Computed values

Calculations on Cd$_2$Bi$_2$S$_4$IBr [#8] ((001)-plane biaxial strain: +3.6%) with r2SCAN yield an electron band mass of 0.36 m0.